DFT results

At the SevenNet-0 (machine-learned potential) level, monoclinic MnFePdNi [P2/m] (remark: not the ground state) shows a bulk modulus B of 158 GPa.

According to GGA-PBEsol, tetragonal Sc2Rh4PbAl [P4/mmm] has a bulk modulus B of 170 GPa.

At the HSE level, tetragonal AlRuNi2C [P4/mmm] shows a bulk modulus B of 244 GPa.

At the PET-OMat-S (machine-learned potential) level, monoclinic Cd2SnGeP2Sb2 [C2] shows a bulk modulus B of 44 GPa.